First-principles data

Calculations on orthorhombic Hf4PdN2 in Cmcm with r²SCAN yield a reflectance at 450 nm of 42 %, a reflectance at 550 nm of 48 %, a reflectance at 633 nm of 50 % and a reflectance at 650 nm of 51 %.